Simulation summary

Task: estimate the DFT (r2SCAN) result for monoclinic Au3 Ga2 Mg2 [C2/m, #12].
Answer: avg. Bader vol. (Mg) 6.4 Å^3, avg. Bader vol. (Au) 28.2 Å^3 and avg. Bader vol. (Ga) 16.6 Å^3

Task: estimate the DFT (r2SCAN) result for monoclinic Fe6 Ga1 Zn2 [C2/m, #12].
Answer: Bader partial charge averaged over Fe sites 0.04 e, Bader partial charge averaged over Zn sites -0.06 e and Bader partial charge averaged over Ga sites -0.10 e

Q: What does DFT (r2SCAN) give for tetragonal Cr2 Ir1 Rh9 [P4/mmm, #123]?
A: The compression modulus is 253 GPa.

Task: estimate the DFT (r2SCAN) result for monoclinic Ga3 Pt2 Sc2 Si1 [Cm, #8].
Answer: ε_2^inter(3 eV) 15 and ε_2^inter(5 eV) 9.5

Q: What does r2SCAN+rVV10 give for monoclinic Ge1 Li2 Te4 Zr1 [P2/m, #10]?
A: The electronic density of states N(E_F) with SO coupling is 0.02 per eV per atom.

Task: estimate the r2SCAN+U result for tetragonal Cu1 O12 Ru3 Sr4 [I4/mmm, #139].
Answer: Cu quadrupolar coupling magnitude 145 MHz and highest NQR transition frequency for Cu 72.5 MHz

Task: estimate the DFT (r2SCAN) result for defect stannite ZnGa₂S₄.
Answer: in-plane (ab) hole effective mass 0.71 m_0 and c-axis hole mass m_h,c 1.1 m_0

Q: What does r2SCAN+rVV10 give for orthorhombic Cl1 Cu1 Hg1 S1 [Pmma, #51]?
A: The principal component of the electric field gradient at the copper site is 4.82 ×10²¹ V/m², the EFG asymmetry (Cu) is 0.19, the Cu quadrupolar coupling magnitude is 25.6 MHz, the highest NQR transition frequency for Cu is 12.9 MHz, the principal component of the electric field gradient at the sulfur site is -9.37 ×10²¹ V/m² and the EFG asymmetry (S) is 0.27.

Task: estimate the DFT (r2SCAN) result for La2PdAgAs2O2 [P-4m2].
Answer: CIELAB lightness 60, redness (a*) -4, b* -8 and colour coordinate C* (CIELAB) 9

Task: estimate the r2SCAN+rVV10 result for monoclinic Np1 Rb1 Rh1 Se3 [P2₁/m, #11].
Answer: DOS at E_F 0.32 per eV per atom

Task: estimate the r2SCAN+rVV10 shifted to the HSE06 gap result for rhombohedral Bi1 Na1 Rb1 Tl1 [R3m, #160].
Answer: n_∞ 3.54, ε_inf 12.5, real part of the complex refractive index at 589 nm 4.05, long-wavelength birefringence 0.559, double refraction for 589 nm light 0.950 and E_onset (direct absorption, α = 1/μm) 1.11 eV

Q: What does DFT (r2SCAN) give for orthorhombic Au1 Mg1 Pt1 [Cmcm, #63]?
A: The DOS at E_F is 0.30 per eV per atom.

Task: estimate the r2SCAN+U result for triclinic Fe1 Mg2 Mo1 O6 [P1, #1].
Answer: elastic constant C45 -6.7 GPa, elastic constant C46 -8.8 GPa and elastic constant C56 14.3 GPa

Q: What does DFT (r2SCAN) give for rhombohedral Ag2 Ba1 Sn2 Sr2 [R3̄m, #166]?
A: The number of electrons in occupied 5p states per Ba atom is 6.0, the centroid of the occupied Ba 5p PDOS (E_F = 0) is -14.14 eV, the number of electrons in occupied 4d states per Ag atom is 9.9, the centroid of the occupied Ag 4d PDOS (E_F = 0) is -4.77 eV, the number of electrons in occupied 5s states per Sn atom is 1.7 and the centroid of the occupied Sn 5s PDOS (E_F = 0) is -7.13 eV.

Task: estimate the DFT (r2SCAN) result for orthorhombic Ga5 Sr1 Zn2 [Immm, #71].
Answer: modulus of rigidity (G) 31.7 GPa, Young's modulus E 80.9 GPa, Poisson ratio (ν) 0.28, ρ_calc 6.07 g/cm3, bulk modulus 58.5 GPa and universal anisotropy index A^U 0.31

Task: estimate the DFT (r2SCAN) result for rhombohedral Bi1 Ga1 Mg2 O6 [R3, #146].
Answer: in-plane (ab) hole effective mass 3.4 m_0 and c-axis hole mass m_h,c 2.9 m_0

Q: What does DFT (r2SCAN) give for orthorhombic Fe5 Ni1 [Cmmm, #65]?
A: The magnetic moment per atom is 2.44 Bohr magnetons per atom.

Q: What does DFT (r2SCAN) give for La2TiPd3Sn4 [P-4m2]?
A: The La 5d PDOS at E_F (states/eV/La atom) is 0.44, the La 4f PDOS at E_F (states/eV/La atom) is 0.068, the Ti 3d PDOS at E_F (states/eV/Ti atom) is 1.09, the Pd 4d PDOS at E_F (states/eV/Pd atom) is 0.20, the Sn 5s PDOS at E_F (states/eV/Sn atom) is 0.028 and the Sn 5p PDOS at E_F (states/eV/Sn atom) is 0.29.

Task: estimate the r2SCAN with spin–orbit coupling result for monoclinic C₁₆H₁₂ClNO₂S [Cc, #9].
Answer: VB spin splitting 0.00 meV and energy separation of the spin-split conduction bands 0.00 meV

As measured, Ba1 O6 Ta2 (orthorhombic) has a band gap of 4.1 eV. As measured, Ba1 O6 Ta2 (tetragonal, P4/mbm) has a band gap of 3.8 eV.
Q: What does hybrid DFT (HSE06) give for trigonal Ba1 O6 Ta2 [P3̄1m, #162]?
A: The calculated lowest direct bandgap is 6.14 eV, the calculated band-gap energy (incl. SOC) is 5.92 eV and the calculated SOC-corrected minimum direct gap is 6.09 eV.

Task: estimate the r2SCAN shifted to the HSE06 gap result for Si(SeO3)2 [P21/c].
Answer: E_onset (direct absorption, α = 1/μm) 6.27 eV, calculated E_onset − E_g 0.04 eV, E_onset (direct absorption, α = 10/μm) 6.39 eV, optical absorption coefficient for vertical transitions at a wavelength of 589 nm 0.00 per μm and limiting efficiency of a 0.5-micrometre-thick solar cell based on the direct absorption spectrum 0.0 %

Q: What does r2SCAN shifted to the HSE06 gap give for monoclinic Nb2 O6 Ra1 [P2₁/c, #14]?
A: The index of refraction for b-polarized light (589 nm) is 2.16, the RI at 589 nm (along c) is 2.16 and the refractive index at 589 nm normal to the bc plane is 2.25.

Task: estimate the DFT (r2SCAN) result for monoclinic Ag3 As1 Ca2 O6 [C2/m, #12].
Answer: ratio of bulk to shear moduli (K/G) 3.20, P-wave velocity V_P 5.23 km/s, transverse acoustic velocity 2.46 km/s, mean acoustic wave velocity 2.77 km/s, Debye temp. 338 K and amorphous limit of the lattice thermal conductivity 0.95 W m-1 K-1

Q: What does DFT (r2SCAN) give for hexagonal Ge2 Mg3 Ru3 Si1 [P6̄2m, #189]?
A: The principal component of the electric field gradient at the magnesium site is -1.06 ×10²¹ V/m², the EFG asymmetry (Mg) is 0.26, the Mg quadrupolar coupling magnitude is 5.11 MHz, the highest NQR transition frequency for Mg is 1.51 MHz, the principal component of the electric field gradient at the ruthenium site is 5.19 ×10²¹ V/m² and the EFG asymmetry (Ru) is 0.07.

Q: What does r2SCAN+rVV10 give for monoclinic Cl12 N1 P2 Ta1 [C2/c, #15]?
A: The Bader partial charge averaged over Ta sites is 2.63 e, the Bader partial charge averaged over P sites is 3.21 e, the Bader partial charge averaged over N sites is -2.12 e and the Bader partial charge averaged over Cl sites is -0.58 e.

Task: estimate the DFT (r2SCAN) result for tetragonal Co1 Ir3 [I4/mmm, #139].
Answer: net magnetization 0.57 T and degree of spin polarisation at the Fermi energy -22 %

Q: What does DFT (r2SCAN) give for monoclinic Ga3 Pt1 Sc3 [C2/m, #12]?
A: The optical absorption per unit volume of a small spherical particle in water between 400 and 700 nm is 20 μm²/μm³ and the optical absorption per unit volume of a small spherical particle in water between 700 and 1350 nm is 5.7 μm²/μm³.

Q: What does r2SCAN+rVV10 give for C15H15BF4N2 [P21]?
A: The shortest H–N distance is 1.07 Å, the shortest C–H distance is 1.08 Å, the shortest C–N distance is 1.32 Å, the minimum C–C interatomic distance is 1.36 Å and the shortest B–F distance is 1.40 Å.

Task: estimate the DFT (r2SCAN) result for monoclinic Au2 Ca2 Sn1 [C2/c, #15].
Answer: unscreened Drude plasma frequency ħω_p 2.89 eV, lowest principal unscreened plasma frequency 2.22 eV, energy of the lowest-lying plasmon 11.37 eV, −Re(ε)/Im(ε) at a wavelength of 633 nm 0.44, solar absorptance of an opaque sample 37 % and visible light transmittance of a 10 nm film 31 %

Q: What does DFT (r2SCAN) give for tetragonal As4 Ca2 Ni3 Ru1 [P4̄m2, #115]?
A: The Bader partial charge averaged over Ca sites is 1.41 e, the Bader partial charge averaged over Ni sites is -0.13 e, the Bader partial charge averaged over Ru sites is -0.29 e and the Bader partial charge averaged over As sites is -0.54 e.

Q: What does r2SCAN+rVV10 give for monoclinic Ca3 Cl2 S2 [C2/m, #12]?
A: The volume per atom is 26.2 Å^3/atom.

Task: estimate the DFT (r2SCAN) result for hexagonal Sb2 Ti6 V1 [P6̄2m, #189].
Answer: Sb quadrupolar coupling magnitude 76.5 MHz and highest NQR transition frequency for Sb 23.0 MHz